Computed values

We ran r²SCAN's bands fitted to HSE06's (with spin-orbit coupling) on orthorhombic BaCdZnSb2 (Pnma, #62) (temperature: 600, bands: hse06, carriers: electrons, doping: 19) and found that its input bandgap (HSE06+SOC) is 0.33 eV. When Y3InTe6 (Cmc21) (temperature: 900, bands: hse06, carriers: holes, doping: 19) is calculated with r²SCAN's bands fitted to HSE06's (with spin-orbit coupling), the input bandgap (HSE06+SOC) is 1.23 eV. We ran r²SCAN's bands fitted to HSE06's (with spin-orbit coupling) on tetragonal Tl3InTe4 (I-42m, #121) (temperature: 600, bands: hse06, carriers: electrons, doping: 19) and found that its input bandgap (HSE06+SOC) is 0.28 eV. We ran r²SCAN's bands fitted to HSE06's (with spin-orbit coupling) on stannite Cu2ZnSiTe4 (I-42m) (temperature: 600, bands: hse06, carriers: holes, doping: 19) and found that its input bandgap (HSE06+SOC) is 0.84 eV. We ran r²SCAN's bands fitted to HSE06's (with spin-orbit coupling) on trigonal SrZn2As2 (P-3m1, #164) (temperature: 600, bands: hse06, carriers: electrons, doping: 19) and found that its input bandgap (HSE06+SOC) is 1.05 eV. We ran r²SCAN's bands fitted to HSE06's (with spin-orbit coupling) on CdAs2 (I4122) (temperature: 900, bands: hse06, carriers: electrons, doping: 19) and found that its input bandgap (HSE06+SOC) is 0.93 eV. We ran r²SCAN's bands fitted to HSE06's (with spin-orbit coupling) on tetragonal WOBr4 (I4, #79) (temperature: 600, bands: hse06, carriers: holes, doping: 19) and found that its input bandgap (HSE06+SOC) is 1.77 eV. We ran r²SCAN's bands fitted to HSE06's (with spin-orbit coupling) on BiInSi2Te6 (R3) (temperature: 900, bands: hse06, carriers: electrons, doping: 19) and found that its input bandgap (HSE06+SOC) is 1.00 eV.